Crystal	Symmetry	Case	Theory	Result
Mg<sub>2</sub>SSe	#115	-	HSE06@PBE	calculated maximum gap around the Fermi energy 3.779 eV; calculated HOMO-LUMO energy gap ΔE<sub>HL</sub> 3.779 eV
germanium phosphide	-	two-dimensional crystal	DFT-HSE06	calculated maximum gap around the Fermi energy 2.369 eV; calculated HOMO-LUMO energy gap ΔE<sub>HL</sub> 2.369 eV
Hg<sub>3</sub>S<sub>2</sub>Te	#5	-	HSE06@PBE	calculated maximum gap around the Fermi energy 1.107 eV; calculated HOMO-LUMO energy gap ΔE<sub>HL</sub> 1.107 eV
ScIn<sub>2</sub>AlN<sub>4</sub>	#111	Al-site Hg, 1 out of 4	HSE06+D3(BJ)-ATM	calculated maximum gap around the Fermi energy 1.169 eV; calculated HOMO-LUMO energy gap ΔE<sub>HL</sub> 0.262 eV; M<sub>tot</sub> per cell 1 Bohr magnetons; largest local spin magnetic moment μ<sub>spin</sub> 0.166 Bohr magnetons